Computed values

Crystal; Symmetry; Case; Functional; Remark; Result
zinc-blende GaAs; F-43m; Ta on Ga's site, net spin 0 μB at charge +2 and 1 μB at charge +1; DD-r2SCAN; such values missed their lab check; emission FWHM at 0 K for electron capture in charge state +2 0.12 eV
Si-I; -; C–Te complex (C_i–Te_Si), total magnetic moment 1 μB for q = +1 and 0 μB for q = 0; HISS; such values missed their lab check; "emission FWHM at 0 K for electron capture in charge state +1 0.14 eV; full width at half maximum of the emission band at 0 K for hole capture at charge 0 0.15 eV"
HfZrO4; Pc; vacancy–Y complex (V_O–Y_Zr), 1Hf+2Zr-coordinated O site (mean 2.11 Å), net spin polarization 1 μB in the 0 charge state and 0 μB in the -1 charge state, -1 state taken in its metastable configuration; HISS; "the pair isn't bound at some charges; the host also self-traps holes; such values missed their lab check"; full width at half maximum of the emission band at 0 K for hole capture at charge -1 0.51 eV
m-ZrO2; -; C substitutional on O, at the O site with 3 Zr neighbors (average distance 2.09 Å), spin moment 1 μB in the +5 charge state and 0 μB in the +4 charge state, with the +4 charge state in a metastable structure; DFT (r2SCAN); "it has rearranged away from the named sites; one charge is never the lowest (negative U); such values missed their lab check"; emission FWHM at 0 K for electron capture in charge state +5 0.53 eV
C; Fd-3m; Pt on C's site, net spin 0 μB at charge +2 and 1 μB at charge +1; hybrid DFT (HSE06); such values missed their lab check; "emission FWHM at 0 K for electron capture in charge state +2 0.20 eV; full width at half maximum of the emission band at 0 K for hole capture at charge +1 0.21 eV"
BN; F-43m; Ni on B's site, net spin 2 μB at charge +1 and 3 μB at charge 0; hybrid DFT (HSE06); such values missed their lab check; emission FWHM at 0 K for electron capture in charge state +1 0.49 eV
hexagonal GaN; -; vacancy–P complex (V_N–P_N), total magnetic moment 0 μB for q = +3 and 1 μB for q = +2; hybrid DFT (HSE06); "one charge is never the lowest (negative U); such values missed their lab check"; emission FWHM at 0 K for electron capture in charge state +3 0.39 eV
alpha-quartz SiO2; P3221; Ag substitutional on Si, total magnetic moment 2 μB for q = +1 and 1 μB for q = 0; HISS; "the same atoms are lower as another defect; such values missed their lab check"; emission FWHM at 0 K for electron capture in charge state +1 0.52 eV